1. trigonal In2GaAs2Sb (space group P-3m1, no. 164), +1.12% shear strain between [0001] and [1-100]: HISS+SOC density of states within about 0.2 eV of the Fermi energy 0.409 states/eV per atom
2. SrCdO2 (space group P4/mmm): DFT-PBEsol density of states within about 0.2 eV of the Fermi energy 0.104 states/eV per atom
3. tetragonal V2Mn (space group I4/mmm, no. 139): DFT-HSE06 density of states within about 0.2 eV of the Fermi energy 0.362 states/eV per atom, mean magnitude of the group velocity on the Fermi surface 5.872 10⁵ m/s
4. orthorhombic W2VSi6 (space group Fmmm, no. 69): DFT-HSE06 density of states within about 0.2 eV of the Fermi energy 0.257 states/eV per atom
5. YRu2GeSi (space group I4mm), +2% biaxial strain in the (001) plane: optB86b-vdW (remark: doubtful: the average over energy may be far from the value at the Fermi level itself, and can even change the other way) density of states within about 0.2 eV of the Fermi energy 0.483 states/eV per atom
6. monoclinic Al4N3As (space group Cm, no. 8): DFT-r2SCAN density of states within about 0.2 eV of the Fermi energy 0.026 states/eV per atom
7. A15 Mo3Sn (space group Pm-3n): r2SCAN+rVV10 density of states within about 0.2 eV of the Fermi energy 0.566 states/eV per atom
8. rhombohedral KRhF6 (space group R-3, no. 148), at 15 GPa: DFT-r2SCAN density of states within about 0.2 eV of the Fermi energy 0.504 states/eV per atom, spin polarisation near the Fermi level -100 %, highest spin magnetic moment among all atomic sites 1.060 μ_B
9. orthorhombic Au2Ag (space group Immm, no. 71): DFT-PBEsol density of states within about 0.2 eV of the Fermi energy 0.273 states/eV per atom, mean magnitude of the group velocity on the Fermi surface 11.59 10⁵ m/s, G_VRH 32.15 GPa, isotropic Young's modulus in the Voigt–Reuss–Hill (VRH) scheme 90.26 GPa, VRH Poisson's ratio 0.404, longitudinal sound velocity vl (polycrystalline) 3.473 km s⁻¹
10. orthorhombic AuCa (space group Cmcm, no. 63): DFT-PBEsol density of states within about 0.2 eV of the Fermi energy 0.545 states/eV per atom
11. trigonal CMn2 (space group P-3m1, no. 164), on the lattice of CV2: DFT-PBEsol density of states within about 0.2 eV of the Fermi energy 0.649 states/eV per atom, mean magnitude of the group velocity on the Fermi surface 2.661 10⁵ m/s, spin polarisation near the Fermi level 20.38 %, highest spin magnetic moment among all atomic sites 2.040 μ_B
12. CaLaPd2Sb2 (space group P-3m1), on the lattice of BaLaPd2Sb2: LDA+U+SOC density of states within about 0.2 eV of the Fermi energy 0.318 states/eV per atom
13. Pt3TeSe5 (space group P3m1): r2SCAN+D3(BJ) density of states within about 0.2 eV of the Fermi energy 0.259 states/eV per atom
14. Sr2PdAg (space group R3m): DFT-PBEsol density of states within about 0.2 eV of the Fermi energy 0.606 states/eV per atom, mean magnitude of the group velocity on the Fermi surface 4.832 10⁵ m/s, G_VRH 8.84 GPa, isotropic Young's modulus in the Voigt–Reuss–Hill (VRH) scheme 23.61 GPa, elastic tensor component C11 59.79 GPa, elastic tensor component C12 39.76 GPa
15. tetragonal Mo5NbRh2 (space group P-4m2, no. 115), on the lattice of Ta5NbRh2: r2SCAN+SOC density of states within about 0.2 eV of the Fermi energy 1.269 states/eV per atom
16. tetragonal WRu3Al2 (space group P4/mmm, no. 123), -1% biaxial strain in the (100) plane: HISS density of states within about 0.2 eV of the Fermi energy 0.250 states/eV per atom, mean biaxial stress (tension positive) -4.545 GPa